Calculated properties

When SrCa$_{2}$Ni [Cmcm, no. 63] is calculated with r²SCAN+rVV10, the bare conduction-electron plasma energy E$_{p}$ is 2.47 eV, the minimum unscreened ħω_p over polarizations is 2.16 eV, the lowest plasmon energy is 5.65 eV, the quasi-static Q$_{LSPR}$ (−ε$_{1}$/ε$_{2}$) at 633 nm is 0.69, the total solar absorptance of an opaque surface is 36 % and the daylight transmission at 10 nm thickness is 39 %.